Calculated properties

## LuNiGe (Pnma)
DFT-r2SCAN results
Lu 5d projected DOS at the Fermi level (states/eV per Lu atom): 0.42
Lu 4f projected DOS at the Fermi level (states/eV per Lu atom): 0.004
Ni 3d projected DOS at the Fermi level (states/eV per Ni atom): 0.51
Ge 4s projected DOS at the Fermi level (states/eV per Ge atom): 0.017
Ge 4p projected DOS at the Fermi level (states/eV per Ge atom): 0.34

## RhGeTe (P21/c)
DFT-r2SCAN results
energy spacing of the two uppermost valence bands: 0.15 eV

## MgZr2In5 (Pbam)
DFT-r2SCAN results
D(E_F): 0.34 per eV per atom

## HfRhSn (F-43m)
DFT-r2SCAN results
average volume of hafnium atoms by Bader partitioning: 15.2 Å3
average volume of rhodium atoms by Bader partitioning: 23.6 Å3
average volume of tin atoms by Bader partitioning: 23.8 Å3

## Ti2Mn4Ga3C3 (C2/c)
DFT-r2SCAN results
Ti-site V_zz: 0.80 ×10²¹ V/m²
electric field gradient asymmetry η at the titanium nucleus: 0.79
absolute value of the nuclear quadrupole coupling constant of titanium: 4.81 MHz
max. NQR freq. (Ti): 0.961 MHz

## Y3Co3Al (Cmcm)
DFT-r2SCAN results
atomic volume: 20 Å³/atom

## TiFe6Al6 (Immm)
DFT-r2SCAN results
average volume of titanium atoms by Bader partitioning: 11.8 Å3
average volume of iron atoms by Bader partitioning: 17.5 Å3
average volume of aluminum atoms by Bader partitioning: 9.6 Å3

## Ca4In2Ga (R-3m)
DFT-r2SCAN results
average volume of calcium atoms by Bader partitioning: 17.3 Å3
average volume of indium atoms by Bader partitioning: 56.3 Å3
average volume of gallium atoms by Bader partitioning: 34.2 Å3

## CsZnUSe3 (Cmcm)
r2SCAN+rVV10 results
atomic volume: 31 Å³/atom

## RaCoAm2S5 (I4/mcm)
DFT-r2SCAN results
m(Co): -2.32 μ_B
m(Am): 5.93 μ_B

## V3Se4 (C2/m)
DFT-r2SCAN results
largest spin magnetic moment in an atom-centered sphere: 2.00 μ_B

## Ba8Rh2N (C2/m)
r2SCAN+rVV10 results
D(E_F): 0.62 per eV per atom